ordered In0.125Al0.875P0.25As0.75 (space group R3m, #160), neutral Al vacancy defect (site 1 of 7), 48 atoms/cell by HSE → computed widest gap near the Fermi level 1.018 eV, computed gap between filled and empty levels 0.000 eV